* NaLa4AuO8 (Cmmm): r2SCAN with spin–orbit coupling energy separation of the spin-split valence bands 0.00 meV, k-linear spin-splitting coefficient of the valence band 0.00 eV Å, spin-orbit-induced spin splitting in the conduction band 0.00 meV, spin-splitting parameter α of the conduction band 0.00 eV Å
* Fe2UGe2 (I4/mmm): r2SCAN saturation magnetic polarisation J_s 0.34 T, spin polarization P at the Fermi energy -44 %